Calculated properties

compound, symmetry, functional, mean high-frequency relative permittivity, mean long-wavelength refractive index, birefringence Δn (n_e − n_o)
Cs2FI, #127, PBEsol, 2.867, 1.693, 0.073